First-principles data

AlBN2 [R3m], under 5 GPa pressure | PBEsol | lowest zone-centre optic mode frequency (negative when imaginary): 149.4 1/cm | mean κ_lat (T = 300 K): 61.02 W m⁻¹ K⁻¹ | lattice contribution to the thermal conductivity normal to the c axis at room temperature: 70.05 W m⁻¹ K⁻¹ | isotopically pure lattice thermal conductivity κ_pure at room temperature, averaged over x, y and z: 62.28 W m⁻¹ K⁻¹
KNaYScSe4 [P2/m] | rev-vdW-DF2 | cell volume per atom: 26.2 Å3/atom
Cu3ZnGa2 [P4/mmm] | PBEsol (remark: without LO-TO splitting) | maximum zone-center phonon frequency (no LO-TO splitting): 198 1/cm
ordered Ba1.5Sr0.5MgS3 [Cm] | PBEsol | effective mass of electrons: 0.43 m0
La2RhNi2 [Immm] | PBEsol | speed of sound (longitudinal, polycrystalline): 3.763 km s⁻¹ | shear sound speed (polycrystalline): 1.392 km s⁻¹ | Debye temperature from elastic constants: 176.6 K
cubic antiperovskite Ca3GeO [Pm-3m], +1.5% strain along [001], no Poisson relaxation | HSE06 (remark: without LO-TO splitting) | maximum zone-center phonon frequency (no LO-TO splitting): 334 1/cm
Rh3Cu6InSn2 [C2/m], shear strain of +1.5% between the [010] and [100] directions | PET-OMat-S (machine-learned potential) (remark: without LO-TO splitting) | maximum zone-center phonon frequency (no LO-TO splitting): 231 1/cm
Ba2Sb [I4/mmm], -1.5% [110] uniaxial strain | rMGGAC (remark: doubtful) | N(E) within ~0.2 eV of EF: 0.394 states/eV per atom
CdHgSe2 [R3m] | LDA (remark: doubtful: it includes the strain energy of another functional's geometry) | formation energy per atom: -0.12 eV/atom
Ru2NiAl3 [P4/mmm] | r2SCAN | N(E) within ~0.2 eV of EF: 0.530 states/eV per atom
ordered Ga0.5Al0.5N [R3m], biaxially strained by +2.4% in the (0001) plane | CHGNet 0.3.0 (machine-learned potential) | cell volume per atom: 11.5 Å3/atom
BeSe (beryllium selenide) [P4/nmm], +0.5% [100] uniaxial strain | rVV10 | lowest zone-centre optic mode frequency (negative when imaginary): 124.4 1/cm
Cs3BO3 (cesium orthoborate) [P63/m] | LDA | formation energy per atom: -2.06 eV/atom
B5P2AsBiSb [P1] | GLLB-SC | hole eff. mass (directional harmonic avg.): 0.312 m0
ZrAu2Ga [Fm-3m], with the lattice vectors of ZrCu2Ga | WC | computed bandgap: 0.00 eV
SrZn2In [F-43m] | HSE06 | N(E) within ~0.2 eV of EF: 0.336 states/eV per atom | elastic constant C11: 49.23 GPa | elastic constant C12: 29.91 GPa | elastic constant C44: -1.90 GPa
L10 FePt [P4/mmm], +3% uniaxial strain along [100] | HSE06 (remark: without LO-TO splitting) | maximum zone-center phonon frequency (no LO-TO splitting): 228 1/cm
MgAl2Se4 [I-42m], biaxially strained by -1.5% in the (001) plane | LDA | static dielectric constant ε0: 8.3
LaZnPO [R-3m] | PBEsol (remark: doubtful) | average high-frequency dielectric constant: 8.932 | n_avg (long-wavelength limit, mean over directions): 2.989
ordered RbMg0.5Cd0.5F3 [Fm-3m], under biaxial strain of +2.25% in the (001) plane, other dimensions fixed | HSE06 | computed Eg (direct): 7.150 eV
MoP2 (molybdenum diphosphide) [C2/m], biaxially strained by -3% in the (001) plane | PET-OMat-S (machine-learned potential) | lowest zone-centre optic mode frequency (negative when imaginary): 176.8 1/cm
Sn2AsS [R-3m] | BEEF-vdW | cell volume per atom: 25.3 Å3/atom
GaBr2I [P63/mmc] | AM05 | effective mass of electrons: 0.65 m0
LiBO2 (lithium metaborate) [Cc] | PBEsol | lowest zone-centre optic mode frequency (negative when imaginary): 75.95 1/cm | average high-frequency dielectric constant: 2.576 | n_avg (long-wavelength limit, mean over directions): 1.605